Calculated properties

With r2SCAN, we obtain for Zn5AuAg (Imma) a volume per atom of 16.0 Å³/atom.